First-principles data

ωB97M-V/C-PCM//B3LYP-D4 run on the aqueous oxidation of the Si-Si bond of Si(SiH3)(OH)F-SiH3 (a cluster model of silicon) by peracetic acid, 3 further explicit waters, etchant at 1 mol/L, multistep oxidation (remark: this method missed its lab check) finished: ΔG‡(25 °C, largest rise from reactants or any earlier minimum) = 74.8 kJ mol⁻¹, log10 of the pseudo-first-order Eyring rate constant per bond in s⁻¹ at 25 °C and 1 mol/L etchant = -0.3
HSE06+rVV10 on r²SCAN+rVV10 geometries run on single cadmium atom on free-standing graphene with a triple vacancy (remark: not checked against measurements; leaving the opening costs more) finished: penetration barrier through the sheet from the most stable site = 0.36 eV
r²SCAN-D4/SMD//B3LYP-D4 run on reaction of NH3 with Si(OH)2F–OSi(OH)3 (model compound for SiO2) that cleaves the Si–O linkage in aqueous solution, plus 3 explicit H2O, etchant conc. 1 M, proceeding associatively (remark: this method missed its lab check) finished: ΔG‡(25 °C, largest rise from reactants or any earlier minimum) = 86.9 kJ mol⁻¹, log10 of the pseudo-first-order Eyring rate constant per bond in s⁻¹ at 25 °C and 1 mol/L etchant = -2.4
HSE06 (relaxed in HSE06) run on Cl on O's site in amorphous In-Ga-Zn oxide (In:Ga:Zn = 1:4:1), at an O site originally bonded to Ga at 1.83 Å, Ga at 1.87 Å, In at 2.25 Å, Fermi level at the conduction band minimum, against ½Cl2 and ½O2 (remark: a learned potential made the glass; not checked against measurements; one site in one model) finished: defect formation energy, q = +1 = 2.13 eV, defect formation energy, q = -1 = 3.11 eV
TASK run on Heusler MgNi2In (remark: not checked against measurements) finished: combined area of the spin-up and spin-down Fermi surfaces = 40.3 Å⁻², v_F (Fermi-surface average) = 7.16 ×10⁵ m/s, N(E_F) = 0.524 states/(eV atom)
G0W0@r²SCAN + r²SCAN relaxation energies run on CuAu-ordered Ga0.5Al0.5As, point defect Bi_Ga, ordered phase of the alloy (remark: spin-orbit coupling matters here, and is left out; not converged with the cell's size; not checked against measurements) finished: (+/0) donor level above the valence band = 0.93 eV
rev-vdW-DF2 run on adsorbed H2O on Rh(211) finished: minimum adsorbate–surface O–Rh distance = 2.26 Å, O–H bond length in the adsorbate = 0.98 Å
harmonic transition-state theory on r²SCAN+rVV10//rev-vdW-DF2 run on the reaction H2* → 2 H* on Mo(110) precovered with 10.7 F per nm², 1.12 nm² cell (remark: the same calculation in rev-vdW-DF2 missed its lab check on clean surfaces' barriers; an adsorbed state may be short-lived; the layer has a lower arrangement that the search missed) finished: log10 of the forward rate constant in s⁻¹ at 200 °C = 11.9, log10 of the forward rate constant in s⁻¹ at 300 °C = 12.1, log10 of the forward rate constant in s⁻¹ at 400 °C = 12.2
r²SCAN+rVV10 run on amorphous Si4O5N2, reaction Si-N + HF → Si-F + H-N of one molecule with one Si-N bond, at one 1.73 Å bond picked as typical, with the attacked Si bonded to 2 O and 2 N, and the leaving N to 3 Si at angles of 107° and 129° to the bond, at the transition state (remark: a learned potential made the glass; the attacked bond doesn't fully break) finished: imaginary frequency ω_i of the unstable mode in an otherwise rigid glass = 783 cm-1, d(Si–N) between the attacked and leaving atoms = 1.84 Å, distance of the molecule's fluorine atom from the attacked silicon atom = 2.02 Å, distance between the F of the molecule and the transferred H = 1.24 Å, distance between the leaving-group nitrogen and the transferring hydrogen = 1.23 Å
PBE0-D3(BJ) run on gaseous InMe2(tBu) finished: smallest In-C interatomic distance, central atom to ligand = 2.166 Å, longest In–C coordination distance at the In center = 2.205 Å, IAO atomic charge at the In centre = 0.95 e, q(In) of the central atom from Bader analysis = 1.21 e
RPBE//rev-vdW-DF2 run on reaction Ni(tmeda)Cl2(g) + 2 SiH4(g) → NiSi(s) + tmeda(g) + SiCl2(g) + 4 H2(g), tmeda: tetramethylethylenediamine (remark: this method missed its lab check, putting depositions too far uphill) finished: ΔE_rxn (electronic) = -0.70 eV, Gibbs reaction energy at 200 °C, all gases at 1 bar each = -2.88 eV, Gibbs reaction energy at 300 °C, all gases at 1 bar each = -3.28 eV, Gibbs reaction energy at 400 °C, all gases at 1 bar each = -3.69 eV
transition-state theory on optB88-vdW//r²SCAN+rVV10 run on bare Cu(111) slab, bis(ethylcyclopentadienyl)ruthenium adsorbed on a full inhibitor layer of 1,3-dimethylimidazol-2-ylidene (bound by IMe → C5H7N2* + ½ H2; 3.4 per nm²), less one molecule per cell,, lateral cell area: 1.48 nm² (remark: not checked against measurements; with estimated vibrations) finished: Arrhenius E_a for molecular desorption at 250 °C = 0.91 eV, decadic logarithm of the molecular desorption rate constant in s⁻¹ at 150 °C = 7.3, decadic logarithm of the molecular desorption rate constant in s⁻¹ at 250 °C = 9.4, decadic logarithm of the molecular desorption rate constant in s⁻¹ at 350 °C = 10.8
optB88-vdW//rev-vdW-DF2 run on CCCCC* → CCC* + C2* on Al-terminated Al3Ti(110) (remark: not checked against measurements) finished: reaction energy with each species adsorbed separately = -0.68 eV
HSE06 (partly with r²SCAN force constants) + T-matrix and Boltzmann transport run on cubic Mg1 O1 (Fm-3m, #225), point defect P_Mg, 1E20 defects/cc, defect charge +1, free-carrier scattering off (remark: the same calculation in r2SCAN missed its lab check on dopants that give free carriers; the defect's scattering is probably a little low) finished: lattice contribution to the thermal conductivity at 200 K = 60.1 W m-1 K-1, lattice contribution to the thermal conductivity at 400 K = 30.9 W m-1 K-1, lattice contribution to the thermal conductivity at 600 K = 20.7 W m-1 K-1
r²SCAN+rVV10 run on initially bare diamond(100), with symmetric dimers (2×1), after adsorbing 2.0 H per nm², reaction H(g) → H(surface), 1.01 nm² cell (remark: this method missed its lab check on metals; r2SCAN+rVV10's magnetism here may be an artefact) finished: average reaction energy from zero to this coverage = -4.42 eV
RPBE run on A15 Mo3Ge (Pm-3n, #223) (remark: not checked against measurements) finished: ballistic-limit conductance per cross-sectional area, current crossing the (001) plane = 0.798 ×10¹⁵ S/m², ballistic-limit conductance per cross-sectional area, current crossing the (110) plane = 0.764 ×10¹⁵ S/m², ballistic-limit conductance per cross-sectional area, current crossing the (111) plane = 0.765 ×10¹⁵ S/m², mean ballistic G/A, averaged over all planes = 0.777 ×10¹⁵ S/m²
r²SCAN ΔSCF on r²SCAN+rVV10 geometries run on Ru(0001) (clean surface), O atom (bonded to C, and to Ru of the surface; one of 3 alike) of intact adsorbed tricarbonyl(1,3-cyclohexadiene)ruthenium, adsorbate coverage of 0.99 per nm² (remark: its lab check passed, but had no case like this; at best metastable, as a reacted form is lower) finished: binding energy E_b of the oxygen 1s level with respect to the Fermi energy after calibration to one experimental line = 530.87 eV
ωB97M-V//ωB97X-D3(BJ) run on dissociative electron capture by Mo(PF3)5 in the gas phase giving Mo(PF3)4 + PF3⁻ (remark: not checked against measurements) finished: thermodynamic threshold energy at 0 K = 1.99 eV
ωB97M-V/C-PCM//B3LYP-D4 run on the aqueous cleavage of the Sc-N bond of Sc(OH)2(H2O)-NHSc(OH)2(H2O) (a cluster model of ScN) by HF, 3 further explicit waters, etchant at 1 mol/L, a path on which the metal first binds the new group (remark: this method missed its lab check; includes the metal's uptake of water; the metal may hold too few waters; forms with a further bridge, which can be much lower, were left out) finished: Gibbs free energy of association of the separated reactants into the reactant complex at 25 °C = -113.0 kJ mol⁻¹, G(TS1) − G(separated reactants) for Sc–F formation at 25 °C = -62.1 kJ mol⁻¹, G_rel of the intermediate after coordination of a new non-water ligand to the metal and before bond cleavage (25 °C, reference: separated reactants) = -139.3 kJ mol⁻¹, free energy of the second transition state (Sc–N bond breaking and hydrogen transfer) with respect to the isolated reactants at 25 °C = -53.3 kJ mol⁻¹, Gibbs free energy of the product complex relative to the separated reactants at 25 °C = -154.0 kJ mol⁻¹
r2SCAN run on amorphous ternary oxide containing indium and zinc in a mole ratio of 1 to 1, O atom (bonded to 1 In and 2 Zn; 3.06 Å from the defect) at an O vacancy holding one H (charge +1; as H on metal; the missing O was bonded to 2 In and 1 Zn; nearest metals In at 2.0 Å, Zn at 2.1 Å, In at 2.2 Å, In at 3.1 Å and Zn at 3.7 Å) (remark: such values missed their lab check; a learned potential made the glass) finished: nuclear quadrupole coupling constant C_Q of ¹⁷O = 4.70 MHz, electric field gradient asymmetry parameter = 0.27
r²SCAN+rVV10 run on W(NtBu)2(NMe2)2 adsorbed on β-Si3N4(0001) with 6.0 F and 6.0 NH per nm², not dissociated, surface concentration 0.67E14 cm-2 (remark: not checked against measurements) finished: ΔE_ads (negative means binding) = -0.77 eV
PW6B95-D3(BJ)//ωB97X-D3(BJ) run on the reactant complex of the gas-phase reaction MoO2Br2 + cyclo[NHSiH2NHSiH2] → MoO2(NHSiH2NHSiH2Br)Br, singlet; second reactant: a molecular model of a silazane ring of two Si; surface modeled: silicon nitride (remark: not checked against measurements; a structure keeps a stray imaginary mode) finished: enthalpy relative to the separated reactants at 298 K = -53.9 kJ mol⁻¹
rev-vdW-DF2 run on the reaction CH3NH2* → CH2NH2* + H* on Al/Ir-terminated IrAl(110) (remark: not checked against measurements) finished: reaction energy with each species adsorbed separately = -0.17 eV
PBEsol (partly with r²SCAN force constants) + T-matrix and Boltzmann transport run on zinc-blende InP (F-43m), Ta on In's site, neutral, 2 unpaired electrons (remark: the same calculation in r2SCAN missed its lab check; leaves out scattering by the defect's spin or reorientation; from a small supercell, whose images affect the defect strongly) finished: defect concentration n_d that lowers κ_L by 10% at 300 K = 1e+19 per cm³, defect concentration n_d that lowers κ_L by 50% at 300 K = 1.5e+20 per cm³